wurtzite GaN in P63mc, vacancy-Mn pair (Va_N–Mn_Ga), charge +2, spin 3/2, about Cs symmetry, nucleus: Ga with 4 N at 1.93 to 1.98 Å, 3.08 Å from the atom with the most spin, mean of 2 alike by PBEsol on HSE06 geometries (remark: may be spin-contaminated) → CQ(⁶⁹Ga) 11.1 MHz, ∫(ρ↑ − ρ↓) dV over the atom's Voronoi cell 0.011 electrons